Simulation summary

With DFT-LDA, we obtain for CdZn3O4 (#115) an elastic stiffness constant C33 of 173.6 GPa, an elastic stiffness constant C44 of 44.79 GPa, a Voigt-Reuss-Hill Poisson ratio ν_VRH of 0.401, a polycrystalline P-wave velocity of 5.496 km s⁻¹, a polycrystalline shear wave velocity of 2.234 km s⁻¹ and a θD from elastic constants of 324.9 K.